We ran r2SCAN on cubic Al1 Si1 W6 (space group Pm$\bar{3}$, cubic) and found that its mean Bader charge (W) is -0.22 e, its mean Bader charge (Al) is 1.84 e and its mean Bader charge (Si) is -0.53 e.

We ran r2SCAN on orthorhombic Co1 Nb1 P1 (space group Pnma, orthorhombic) and found that its magnetisation is 0.23 T and its spin polarisation at Fermi level is 17 %.

When Sr2Pd3CuSn4 (space group P-4m2) is calculated with r2SCAN, the interband ε2 (3 eV) is 5.4 and the interband ε2 (5 eV) is 6.5.

We ran r2SCAN on orthorhombic Ag4 Au1 Zn3 (space group Pmm2, orthorhombic) and found that its permittivity at 633 nm (ε1) is -20 and its permittivity at 633 nm (ε2) is 9.3.

When orthorhombic Cu1 Se3 Te1 Tl1 (space group Cmcm, orthorhombic) is calculated with r2SCAN+rVV10, the nearest neighbours (Cu–Se) is 2.42 Å, the nearest neighbours (Te–Se) is 2.80 Å and the nearest neighbours (Tl–Cu) is 3.18 Å.

When Sc3Zn3O (space group Fd-3m) is calculated with r2SCAN, the volume is 15.3 Å³/atom.

We ran r2SCAN on LaScAl4 (space group R-3m) and found that its colour CIELAB (L*) is 82, its colour CIELAB (a*) is 1, its colour CIELAB (b*) is 4 and its colour CIELAB (C*) is 4.

When hexagonal Cd3 Th1 (space group P6$_{3}$/mmc, hexagonal) is calculated with r2SCAN, the elastic constant (C11) is 94.5 GPa, the elastic constant (C12) is 70.6 GPa, the elastic constant (C13) is 51.4 GPa, the elastic constant (C33) is 124 GPa and the elastic constant (C44) is 26.2 GPa.

We ran r2SCAN+rVV10 on monoclinic As1 S3 Te1 (space group P2$_{1}$/c, monoclinic) and found that its electron mass (along b) is 0.24 m_e, its electron mass (at 6° from a) is 0.29 m_e and its electron mass (at 6° from the normal to the ab plane) is 3.0 m_e.

We ran r2SCAN on tetragonal In8 La1 Pd4 (space group I4/mmm, tetragonal) and found that its interband ε2 (0.5 eV) is 62, its interband ε2 (0.75 eV) is 42, its interband ε2 (1 eV) is 37, its interband ε2 (1.25 eV) is 33, its interband ε2 (1.5 eV) is 32 and its interband ε2 (2 eV) is 21.

When triclinic Ga2 S1 Te3 Zn1 (space group P1, triclinic) is calculated with r2SCAN+rVV10, the gap slope with pressure is 7.0 meV/GPa, the computed gap slope with log volume is -0.28 eV and the hydrostatic bulk modulus is 39.5 GPa.

When monoclinic Al1 Si1 Y2 (space group P2$_{1}$/m, monoclinic) is calculated with r2SCAN, the mean Bader basin volume (Y) is 17.9 Å³, the mean Bader basin volume (Al) is 24.9 Å³ and the mean Bader basin volume (Si) is 33.4 Å³.

When rhombohedral Au4 La1 Mg1 Zn2 (space group R$\bar{3}$m, rhombohedral) is calculated with r2SCAN, the states at the Fermi level per eV per atom of its element (La 5d) is 0.88, the states at the Fermi level per eV per atom of its element (La 4f) is 0.093, the states at the Fermi level per eV per atom of its element (Au 5d) is 0.059 and the states at the Fermi level per eV per atom of its element (Zn 3d) is 0.005.

When delafossite LaCuO2 (space group R-3m) is calculated with r2SCAN with spin–orbit coupling, the valence spin splitting is 0.00 meV, the valence spin splitting coefficient α is 0.00 eV Å, the conduction spin splitting is 0.00 meV and the conduction spin splitting coefficient α is 0.00 eV Å.

We ran r2SCAN on orthorhombic Si6 Ti2 W1 (space group C222, orthorhombic) and found that its colour CIELAB (L*) is 75, its colour CIELAB (a*) is -4, its colour CIELAB (b*) is -1 and its colour CIELAB (C*) is 4.

When rhombohedral Ga1 Ni2 Sc4 Zn1 (space group R$\bar{3}$m, rhombohedral) is calculated with r2SCAN, the field gradient Vzz (Ni) is -0.04 ×10²¹ V/m², the field gradient Vzz (Zn) is -0.06 ×10²¹ V/m², the field gradient's asymmetry (Zn) is 0.00, the quadrupole coupling size (Zn) is 0.176 MHz, the highest NQR line (Zn) is 0.053 MHz and the field gradient Vzz (Ga) is -0.14 ×10²¹ V/m².